crystal, symmetry, case, theory, result
B2NAs, "C2/m, No. 12", "oxygen-for-nitrogen substitution, under +3% of biaxial strain in the (010) plane (on the ordered crystal's own axes), 12.5% O", DFT-PBEsol, electronic DOS in a window of about ±0.4 eV centered on the Fermi energy 0.111 states/eV per atom
Y3SiN4Br, "P-43m, No. 215", "scandium-for-yttrium substitution, 1 in 12", DFT-PBE, ΔE_sub 0.21 eV